r²SCAN+rVV10 gives the band of the Si-O stretch of OH bonded to Si (the lower in wavenumber of 2 such; one mode per cell) on α-quartz SiO2(0001) with a geminal silanol density of 9.7 nm⁻² (1.4 nm² cell) a mean length of the stretching bonds of 1.636 Å and a Cartesian force constant between the bond's two atoms (along the bond) of 24.8 eV/Å².